Computed values

HSE06 on r2SCAN geometries run on a-InGaZnO4 obtained at a quenching rate of 270 K ps⁻¹, O atom (bonded to 4 In; 2.29 Å from the defect) at interstitial H (charge -1; as a hydroxyl; nearest metals Zn at 2.2 Å, Zn at 2.3 Å, In at 2.5 Å, In at 2.6 Å and In at 2.7 Å) (remark: such values missed their lab check; a learned potential made the glass; metals trap two of the electrons, and in HSE06 such forms are almost never as stable as charge +1; includes a lasting rearrangement of the glass) finished: quadrupole coupling C_Q of ¹⁷O = 2.25 MHz